DFT results

At the r²SCAN+rVV10 level, the reaction N-H* + Sb(NMe2)3 → N-Sb(NMe2)2* + HNMe2 (first ligand exchange) on β-Si3N4(0001) with 6.0 NH2 and 6.0 NH per nm² (1.50 nm² cell) shows an interatomic distance of the newly created Sb-N bond in the reaction product of 2.02 Å.